{"compound": "Y2ZrP3", "space_group": "I4/mmm", "system": "(100) surface, 9.7 Å film", "method": "HSEsol+SOC", "remark": "doubtful: it includes the strain energy of another functional's geometry", "specific surface energy [J/m^2]": 1.63}
{"compound": "CoCuInBi", "space_group": "Pmc2_1, #26", "system": "(110) surface plane, 12.9 Å thick", "method": "DFT (PBEsol)", "specific surface energy [J/m^2]": 0.89}